First-principles data

orthorhombic SiTi [Pnma], vacancy-assisted Al migration, on the Si site, paired with a V_Si, axes b < c < a; optB86b-vdW on r2SCAN geometries (remark: not checked against measurements); vacancy–solute binding energy, positive for attraction: -0.02 eV
hydroxylated alpha-phase Al2O3 (0001) with 15.3 × 10¹⁴ bridging OH groups per cm², C atom (in a molecule with no bond to the surface; bonded to 2 H and 2 C; one of 2 alike) of intact adsorbed (benzene)(1,3-cyclohexadiene)ruthenium, adsorbed at an areal density of 0.73/nm²; PBEsol ΔSCF on r2SCAN+rVV10 geometries (remark: not checked against measurements); core-level C 1s binding-energy shift (relative to C bonded to 2 H and 2 C in gaseous Ru(C6H6)(chd)): -0.74 eV
HfO4Zr [Pc], pair made of an O vacancy and Mg replacing Hf (V_{O}–Mg_{Hf}), polar orthorhombic phase, Hf and Zr in alternate (001) planes, charge +1, spin 1/2, on the O site with 2 Hf and 1 Zr at a mean 2.11 Å, about C1 symmetry, nucleus: Zr with 7 O at 2.10 to 2.22 Å, 2.15 Å from the atom with the most spin; PBEsol on HSE06 geometries (remark: this charge is never the stable one); quadrupolar coupling constant of ⁹¹Zr: 11.4 MHz; spin density integrated over the atom's Voronoi cell: -0.011 electrons
interstitial O near the interface of Al2O3 on GaN(0001), 3.8 Å into the amorphous Al2O3 from interface 1, the Ga face, (0001), of GaN against Al2O3, bonded to 2 Al + 1 Ga at charge 0, bonded to 2 Al + 1 Ga at charge -2; TASK (remark: one site in one model; includes a wider rearrangement of the stack; the defect moves or rebonds away from this site; the same calculation in HSE06 missed its lab check); (0/-2) charge transition level above the VBM of GaN: 0.25 eV
wurtzite GaN, pair made of Fe replacing Ga and B replacing Ga (Fe_{Ga}–B_{Ga}), charge +1, spin 3, about C1 symmetry, nucleus: Ga with 4 N at 1.93 to 1.95 Å, 5.5 Å from the atom with the most spin; PBEsol on HSE06 geometries (remark: a state with opposed spins is lower; not HSE06's ground state; the isotropic part lacks core polarization); gallium-69 contact hyperfine constant: -13.0 MHz; axial hyperfine coupling constant b of ⁶⁹Ga (with A∥ = a + 2b): -0.29 MHz
bare Ge(100), with buckled dimers (p(2×2)), surface Ge atom (bonded to 3 Ge, and to Al of the adsorbate; 0.2 Å below the adsorbate-free surface's top heavy atom; one of 2 alike) beside the adsorbed product of the step AlMe3 → AlMe2* + Me*, coverage 0.78 per nm²; PBEsol ΔSCF on r2SCAN+rVV10 geometries (remark: its lab check passed, but had no case like this; a 3p hole stands in for the 3d one; the product may have lower forms); EB(Ge 3d5/2) (adsorbate-free surface E_vac = 0, calibrated to one experimental line): 33.31 eV; germanium 3d5/2 core-electron binding energy shift (ΔCEBE) from the same level in the substrate: -0.51 eV
Si2H6 adsorbed on bare hexagonal La2O3(0001), coverage 0.83 per nm², reacted: split into SiH3 (on O) and SiH3 (on La), 1 Si-Si bond opened; RPBE-D3//r2SCAN+rVV10 (remark: not checked against measurements; other products may be lower); reactive chemisorption energy, gas-phase reference (negative = exothermic): -0.55 eV
reaction Ru(dmpd)2* → Ru(CH3C(CH)CHC(CH2)CH3)(dmpd)* + H* on Ru(0001) precovered with 10.1 H per nm², 1.59 nm² cell, dmpd: 2,4-dimethylpentadienyl; RPBE//rev-vdW-DF2 (remark: the search may have missed a lower arrangement of the layer; any barrier to entering the layer is left out); saddle-point energy with respect to the gaseous reactant: 1.71 eV
trigonal Al3Ni2 [P-3m1], vacancy-assisted vanadium migration, Al-site substitutional–vacancy pair, vacancy also on the Al site; PBEsol on r2SCAN geometries; m_V at the TS: 0 μB
second transition state in the aqueous cleavage of the Si-H bond of Si(SiH3)F2-H (a cluster model of silicon) by F⁻ with NH4⁺, 3 further explicit waters, etchant at 1 mol/L, its parts already together, associative path; at this point: Si-H breaks and 3 H transfers; ωB97M-V/SMD//B3LYP-D4; Si-H Wiberg bond order (bond to the leaving group): 0.46; q_IAO(central Si): 1.51 e; intrinsic atomic orbital (IAO) charge of the departing hydrogen: -0.30 e
monoclinic O2Zr, pair made of Sr replacing Zr and Ge replacing Zr (Sr_{Zr}–Ge_{Zr}), charge -1, spin 1/2, about C1 symmetry, nucleus: Ge with 6 O at 1.85 to 2.05 Å, part of the defect, 2.92 Å from the atom with the most spin; r2SCAN on HSE06 geometries (remark: this charge is never the stable one; the isotropic part lacks core polarization); ⁷³Ge Fermi contact hyperfine interaction: 7.32 MHz; anisotropic ⁷³Ge hyperfine coupling constant b (A∥ = a + 2b): 0.22 MHz
monoclinic HfO2, space group P21/c, with Al on 12.5% and W on 6.25% of cation sites, zero stress, one Hf26Al4W2O64 special quasirandom structure (SQS); DFT-r2SCAN (remark: not checked against measurements); pseudocubic short-axis length: 5.070 Å; median of the three pseudocubic lattice parameters: 5.085 Å; longest cell edge in the pseudocubic setting: 5.313 Å
AlI on θ-CuAl2(101), Al/Cu termination; rev-vdW-DF2 (remark: this method missed its lab check on binding energies); harmonic Gibbs free energy of adsorption at 10 Pa and 200 °C: -0.79 eV; harmonic Gibbs free energy of adsorption at 10 Pa and 300 °C: -0.55 eV; harmonic Gibbs free energy of adsorption at 10 Pa and 400 °C: -0.31 eV
aqueous cleavage of the Si-O bond of the silicon oxynitride cluster model Si(NH2)2(OH)-OSiH3 by HF2⁻ with NH4⁺, microsolvated by 3 additional H2O, c(preassociated etchant) = 1 mol/L, associative path; ωB97M-V/SMD//B3LYP-D4 (remark: this method missed its lab check); relative electronic energy of intermediate 3 (adduct, separated reactants as zero): -152.9 kJ mol⁻¹; Eel(TS4, Si–O cleavage) − Eel(separated reactants): -67.9 kJ mol⁻¹; electronic energy of the product complex relative to the isolated reactants: -78.8 kJ mol⁻¹
gaseous Cu(thd)2⁺, triplet, cation of: bis(2,2,6,6-tetramethyl-3,5-heptanedionato)copper; ωB97X-D3(BJ) (remark: a ground state's spin is unsure); Hirshfeld charge on Cu: 0.67 e; least positive Hirshfeld charge on one 2,2,6,6-tetramethyl-3,5-heptanedionato ligand: -0.14 e; most positive Hirshfeld charge on one 2,2,6,6-tetramethyl-3,5-heptanedionato ligand: 0.47 e; Hirshfeld spin population on the Cu atom: 0.68; lowest Hirshfeld spin population on one 2,2,6,6-tetramethyl-3,5-heptanedionato ligand: 0.26; highest Hirshfeld spin population on one 2,2,6,6-tetramethyl-3,5-heptanedionato ligand: 1.06
polar orthorhombic (Pca21) Hf0.5Zr0.5O2 with Ba on 3.12% of the cation sites and compensating vacancies on 1.56% of the O sites, clamped to the polar phase's (001) plane at +1% biaxial strain, in its own lowest orientation, one quasi-random Zr16Hf15BaO63 cell; r2SCAN+rVV10; average AIM (Bader) charge of Ba: 1.53 e; average AIM (Bader) charge of Hf: 2.73 e; average AIM (Bader) charge of Zr: 2.68 e; average AIM (Bader) charge of O: -1.35 e